Calculated properties

Ge1 Se2 Zn1 (R-3m) by LDA (remark: without LO-TO splitting) => highest zone-center phonon frequency 188 cm⁻¹
delta′-niobium mononitride, +2% uniaxial strain along [0001], other dimensions held by PET-OMAD-S (machine-learned potential) (remark: without LO-TO splitting) => highest zone-center phonon frequency 631 cm⁻¹
Hg1 Se1 Te1 Zn1 (P2), +3% biaxial strain in the (001) plane by PBEsol => longest distance from Zn to its first shell of neighbours 2.821 Å, strain normal to the (001) plane -3.000 %
ordered MoGe$_{0.5}$Si$_{1.5}$ (Amm2), +1.6% uniaxial strain along [100] by SevenNet-0 (machine-learned potential) => volume 14.1 Å³ per atom
Al1 Ga1 In2 O6 (P-6m2), -0.5% biaxial strain in the (0001) plane by PBE => volume 11.6 Å³ per atom
nantokite (cuprous chloride) by GLLB-SC => computed smallest direct gap 2.482 eV [expt.: band gap = 3.4 eV (0 K)]
Al1 Ga2 In1 Sb4 (P-4m2), -1.5% biaxial strain in the (100) plane, other dimensions held by AM05 => computed smallest direct gap 0.241 eV
Zn2SeTe (P3m1) by PBE+D3(BJ) => hole mass (harmonic mean over directions) 0.230 m_e
Ge1 P8 Si3 Sn2 (Pm) by r2SCAN => volume 22.7 Å³ per atom
Al1 Ga2 In1 O6 (R3), +2% biaxial strain in the (0001) plane by PBE => energy relative to the unstrained cell 10.11 meV/atom, mean in-plane stress, positive in tension 7.909 GPa
B1-molybdenum mononitride by r2SCAN => density of states within about 0.2 eV of the Fermi level 0.834 states/eV per atom, mean Fermi velocity 6.077 10⁵ m/s
Cu2 S3 Sc2 Se1 (C2), at 1 GPa by PBEsol => lattice constant a 12.45 Å, lattice constant b 5.490 Å, lattice constant c 5.313 Å, density 3.923 g/cm³, mean distance to the nearest neighbour 2.328 Å, shortest distance from Sc to its first shell of neighbours 2.428 Å
hexagonal manganese(II) telluride, +2.4% biaxial strain in the (0001) plane, other dimensions held by LDA => density of states within about 0.2 eV of the Fermi level 0.725 states/eV per atom, mean Fermi velocity 2.561 10⁵ m/s, largest spin moment on one atom 2.903 μB, energy relative to the unstrained cell 5.747 meV/atom, mean in-plane stress, positive in tension 2.346 GPa [expt.: unstrained MnTe (NiAs type, P63/mmc): ordered moment = 5 μB (for Mn)]
ordered Hg$_{0.5}$Zn$_{0.5}$Te (R3m) by LDA => formation energy -0.15 eV per atom
Rb2TlScCl6 (Fm-3m) by PBEsol => volume 32.1 Å³ per atom
Ge4 Se1 Sn3 Te6 (Cm) by PET-MAD-S 1.6 (machine-learned potential) => shear modulus (Hill average) 18.96 GPa, Young's modulus (Hill average) 46.32 GPa, Poisson's ratio (Hill average) 0.222, longitudinal speed of sound in a polycrystal 2.976 km/s, transverse speed of sound in a polycrystal 1.780 km/s, elastic Debye temperature 189.6 K
InGaPAs (R3m), +1.5% biaxial strain in the (0001) plane by MACE-MPA-0 (machine-learned potential) => volume 25.8 Å³ per atom
TaNbAs2O10 (Pm) by r2SCAN => mean distance from the As site to its 5 nearest neighbours 1.836 Å
As2 Ga1 In3 P2 (Cm) by PET-MAD-S 1.6 (machine-learned potential) => formation energy -0.38 eV per atom
O8 Ta3 Ti1 (P2/m) by PBEsol => volume 11.4 Å³ per atom
Bi3FeO6 (P31c) by PBE+U => formation energy -1.46 eV per atom
As1 Cu1 Zn1 (F-43m), +2% biaxial strain in the (001) plane by PBEsol => volume 16.5 Å³ per atom
ZrSe$_2$ (zirconium diselenide) (P-3m1), -4.5% uniaxial strain along [11-20] by GFN1-xTB (tight binding) (remark: doubtful: it relaxed to a cell whose proportions differ from the given one's by over 8%; without LO-TO splitting) => highest zone-center phonon frequency 205 cm⁻¹
Cd2 Mg1 S4 Zn1 (P3m1), P3m1 order with 10% unlike pairs by MACE-MPA-0 (machine-learned potential) => formation energy -0.86 eV per atom